Calculated properties

pristine Co(0001), reaction C2H3O2* → C2H3O* + O* at a full inhibitor layer of acetic acid (bound by AcOH → C2H3O2* + ½ H2; 6.8 per nm²), slab cell with a surface area of 1.47 nm² by r2SCAN+rVV10 (remark: other bonds change too) → q_Bader of the reacting Co atom at the transition state 0.22 e, q_Bader of the reacting C atom at the transition state 0.89 e, q_Bader of the reacting O atom at the transition state -0.98 e